Calculated properties

formula	space group	theory	shear modulus [GPa]	Young's modulus [GPa]
B2C2Mg3O12Si	#148	r2SCAN meta-GGA	93	231
Ba3LaO12Ti4	#194	r2SCAN meta-GGA	92	232